{"formula": "F interstitial at the coincidence-lattice interface between NiAl(110) and bilayer graphene", "case": "one solute per 1.04 nm² of interface, 9:20 surface-cell match, rotation angle 30°, graphene under 0.8% and -1.2% in-plane strain", "xc": "RPBE+D4", "remark": "not checked against measurements; an idealized interface, with no sites tried inside the graphene", "lowest segregation energy relative to an interstitial site in bulk NiAl (negative = favored) [eV]": -3.89}